Computed values

With harmonic transition-state theory on r2SCAN+rVV10//rev-vdW-DF2, we obtain for WOI2(ads) → WI2(ads) + O(ads) on Si-terminated tetragonal WSi2(112) (remark: the same calculation in rev-vdW-DF2 missed its lab check on barriers; the surface itself rearranges; the saddle has no imaginary mode on a rigid slab; the barrier may be too low, as DFT didn't follow the whole path) a log10 of the forward rate constant in s⁻¹ at 200 °C of 6.4, a log10 of the forward rate constant in s⁻¹ at 300 °C of 7.5, a log10 of the forward rate constant in s⁻¹ at 400 °C of 8.3 and a log10 of the reverse rate coefficient in s⁻¹ per surface site at 300 °C, for unit coverages of the reacting species of 1.4.
With transition-state theory on HSE06-D3(BJ)//r2SCAN+rVV10, we obtain for the reaction O-H* + Ru(EtCp)(NC4H4) → O-Ru(EtCp)* + pyrrole (Ru(EtCp)(NC4H4) = (ethylcyclopentadienyl)(pyrrolyl)ruthenium) on a-MoO3 with 4.1 OH/nm² (Mo native oxide model) (1.46 nm² cell, gas at 10 Pa) (remark: r2SCAN+rVV10 missed its lab check on sticking probabilities; an upper limit; from a constrained structure, not a true saddle; one patch of a glass that a learned potential made; with estimated vibrations) a log10 of the net turnover frequency in s⁻¹ at 150 °C, neglecting competing reactions of -0.3, a log10 of the net turnover frequency in s⁻¹ at 250 °C, neglecting competing reactions of 0.1, a log10 of the net turnover frequency in s⁻¹ at 350 °C, neglecting competing reactions of -0.2 and a log10 of the net turnover frequency in s⁻¹ at 450 °C, neglecting competing reactions of -0.3.
With ωB97X-D3(BJ), we obtain for the transition state of the gas-phase reaction Mo(CO)5 + SiF(OH)(OSiH3)2 → MoH(OSiF(OSiH3)2)(CO)5 (singlet path; second reactant: a molecular model of a silanol beside a fluoride; surface modeled: silica) a magnitude of the imaginary vibrational frequency of 1197 1/cm, a r(C–H) for the extra bond linking the two reactants of 1.67 Å, an order of the additional carbon-hydrogen bond between the two reacting species from Mayer analysis of 0.21 and a Hirshfeld partial charge summed over the first reactant's atoms of 0.32 e.
With LAK ΔSCF on r2SCAN geometries, we obtain for the O atom (of those within 4 Å) whose 1s level changes most at an O vacancy holding one H (charge +1) in indium zinc oxide (amorphous, 5 In per 1 Zn) (remark: not checked against measurements; a learned potential made the glass; without the cell's charged background, about 0.2 eV higher per unit of positive charge) a mean shift in O 1s core-electron binding energy (ΔCEBE) across 6 sites, measured from the oxygen average in the defect-free film of 0.26 eV, an O 1s core-level shift (CLS) from the mean O 1s BE of the defect-free film, minimum across 6 sites of -0.21 eV and an O 1s BE shift vs. the defect-free film's O mean (highest of 6 sites) of 0.71 eV.
With transition-state theory on ωB97M-V//r2SCAN+rVV10, we obtain for the reaction OH* + CF3COOH → O2CCF3* + H2O (surface group's replacement) on OH-terminated amorphous SiO2 (4.1 OH/nm²) (1.45 nm² cell) (remark: not checked against measurements; one patch of a glass that a learned potential made) a log10 of the surface reaction rate constant in s⁻¹, starting from the adsorbed state, at 400 °C of 2.6.
Calculations on the reaction Ni(CH2CHCH2)Cp(g) + 2 SiH4(g) → NiSi2(s) + 8/5 CpH(g) + 21/5 H2(g) with CCSD(T) with measured sublimation enthalpies and rev-vdW-DF2's formation energy of the solid yield a reaction enthalpy ΔH at T = 298 K of -1.46 eV.
With r2SCAN+rVV10, we obtain for one Mo adatom on unsupported monolayer 1H-MoS2 with both S sites of one vertical column occupied by O (at the transition state for passing through) a shortest molybdenum–sulfur distance of 2.57 Å and a deformation energy, E_def, of the 2D sheet of 7.58 eV.
With B2GP-PLYP-D3(BJ)//ωB97X-D3(BJ), we obtain for neutral loss of NH2 on electron ionization of gaseous AsH(NH2) (products: AsH⁺ + NH2 + 2 e⁻) (remark: not checked against measurements) a 0 K thermochemical threshold energy of 12.20 eV.
With PBE0-D3(BJ), we obtain for gaseous Si(NMe2)3(OH) a Si-N bond distance, center to ligand of 1.712 Å, a Si-O bond distance, center to ligand of 1.655 Å, an IAO charge on the central Si of 1.57 e and a central-atom Si charge from Bader charge analysis of 3.18 e.
With r2SCAN+rVV10//rev-vdW-DF2, we obtain for RhF3 adsorbed on Al/Rh-terminated RhAl(110) (remark: the same calculation in rev-vdW-DF2 missed its lab check; some starts fell apart, so it may be short-lived) an adsorption energy E_ads (negative = bound) of -5.14 eV and a formation energy, ΔE_form, using solid Rh, HF gas and H2 gas as references of -0.42 eV.
Calculations on the reaction Zn* + Al(C2H5)3(g) → [1 Al in Zn's place, with 1 C2H5 adsorbed]* + Zn(C2H5)2(g) at a top Zn atom (originally bonded to 3 O) on bare wz-ZnO(10-10) (1.34 nm² cell) with RPBE//r2SCAN+rVV10 (remark: not checked against measurements) yield a reaction energy for the conversion step of -2.48 eV.
With ωB97M-V//ωB97X-D3(BJ), we obtain for the reaction SnH2(PH3)⁺(g) → SnH(PH3)⁺(g) + H(g) (remark: not checked against measurements) a dissociation energy (T = 0 K) of 1.60 eV.